First-principles data

gaseous CrO2(OH)2⁻ (doublet, anion of: dihydroxodioxochromium) was studied in ωB97X-D3(BJ), where its smallest chromium–oxygen internuclear separation (central atom to ligand) equals 1.586 Å, its longest Cr(center)–O(ligand) distance equals 1.851 Å, its narrowest O–Cr–O angle equals 93 degrees and its largest oxygen–chromium–oxygen bond angle equals 117 degrees.
gaseous CrO2(OH)2 was studied in PBE0-D3(BJ), where its shortest center-to-ligand Cr-O distance equals 1.545 Å, its upper end of the range of central Cr to ligand O distances equals 1.742 Å, its intrinsic atomic orbital partial charge on the central chromium equals 1.53 e and its QTAIM atomic charge q(Cr) at the central atom equals 2.21 e.